## LiZnPdF$_6$ (P4$_2$nm, #102)
r2SCAN results
valence-band hole effective mass within the ab plane: 40 mₑ

## YZn3N3 (P63/mmc)
r2SCAN results
valence-band hole effective mass within the ab plane: 0.63 mₑ
m*$_h$,∥c: 3.8 mₑ